First-principles data

[r2SCAN] Sc6Ag5Zn [Immm]: mean Bader basin volume (Sc) = 12.2 Å³, mean Bader basin volume (Ag) = 27.7 Å³, mean Bader basin volume (Zn) = 24.8 Å³
[r2SCAN] TiMn2 [P6_3/mmc]: mean Bader basin volume (Ti) = 11.5 Å³, mean Bader basin volume (Mn) = 15.5 Å³